First-principles data

1. ReRhZr₂ [P4/mmm], at the lattice parameters of Zr₂FeRh: r2SCAN meta-GGA mean distance to the nearest neighbour 2.800 Å, mean distance from the Re site to its 8 nearest neighbours 2.793 Å
2. MgS₂TeZn₂ [Imm2], -2.4% strain along the [100] axis, no transverse cell relaxation: r2SCAN meta-GGA mean distance to the nearest neighbour 2.408 Å, shortest distance from S to its first shell of neighbours 2.355 Å, longest distance from S to its first shell of neighbours 2.440 Å
3. AgLiS [F-43m], at the lattice parameters of LiAgSe: r2SCAN meta-GGA mean distance to the nearest neighbour 2.692 Å, mean distance from the S site to its 8 nearest neighbours 2.692 Å
4. ordered ZnS₀.₂Se₀.₈ [R3m], under biaxial strain of +2.4% in the (11-20) plane, other dimensions fixed: GGA-PBEsol mean distance to the nearest neighbour 2.434 Å, shortest distance from S to its first shell of neighbours 2.361 Å, longest distance from S to its first shell of neighbours 2.431 Å
5. CrO₄Sn [P2₁3], at the lattice parameters of WSnO₄: r2SCAN meta-GGA mean distance to the nearest neighbour 1.729 Å, mean distance from the Cr site to its 4 nearest neighbours 1.647 Å
6. C₂InSnTi₄ [P-6m2], at the lattice parameters of Ti₄InAlC₂: r2SCAN meta-GGA mean distance to the nearest neighbour 2.320 Å, mean distance from the Sn site to its 12 nearest neighbours 3.013 Å
7. CrInO₂ [R-3m], under biaxial strain of +1.5% in the (11-20) plane, other dimensions fixed: r2SCAN meta-GGA mean distance to the nearest neighbour 2.081 Å, shortest distance from In to its first shell of neighbours 2.292 Å, longest distance from In to its first shell of neighbours 2.292 Å
8. Br₃K₂Rb [P-3m1], at the lattice parameters of RbK₂I₃: HSE06 hybrid DFT mean distance to the nearest neighbour 3.610 Å, mean distance from the Br site to its 6 nearest neighbours 3.624 Å
9. ZrNbRe2 [P4/mmm], +3.38% shear strain between [100] and [001]: r2SCAN meta-GGA mean distance to the nearest neighbour 2.755 Å, shortest distance from Zr to its first shell of neighbours 2.817 Å, longest distance from Zr to its first shell of neighbours 2.881 Å
10. CoAlGe [P4/nmm], +2% biaxial strain in the (110) plane, other dimensions held: r2SCAN meta-GGA mean distance to the nearest neighbour 2.477 Å, shortest distance from Al to its first shell of neighbours 2.497 Å, longest distance from Al to its first shell of neighbours 2.989 Å
11. Au3SeF2 [Immm]: r2SCAN meta-GGA (remark: doubtful: two programs disagree under PBEsol) mean distance to the nearest neighbour 2.320 Å
12. NbPd₂V [P4/mmm], at the lattice parameters of TaNbPd₂: r2SCAN meta-GGA mean distance to the nearest neighbour 2.799 Å, mean distance from the V site to its 12 nearest neighbours 2.834 Å
13. CuMg₃Zn₂ [Amm2], at the lattice parameters of AgMg₃Zn₂: r2SCAN meta-GGA mean distance to the nearest neighbour 2.755 Å, mean distance from the Cu site to its 12 nearest neighbours 2.887 Å
14. BaPtSb₂ [P2/m], at the lattice parameters of BaPtAs₂: r2SCAN meta-GGA mean distance to the nearest neighbour 2.704 Å, mean distance from the Sb site to its 3 nearest neighbours 2.675 Å
15. Sc₃SeTe₂ [P-3m1], -4.5% strain along the [0001] axis, no transverse cell relaxation: r2SCAN meta-GGA mean distance to the nearest neighbour 2.786 Å, shortest distance from Se to its first shell of neighbours 2.689 Å, longest distance from Se to its first shell of neighbours 2.689 Å
16. PW₂ [I4/mcm], at the lattice parameters of W₂B: GGA-PBEsol mean distance to the nearest neighbour 2.384 Å, mean distance from the P site to its 10 nearest neighbours 2.386 Å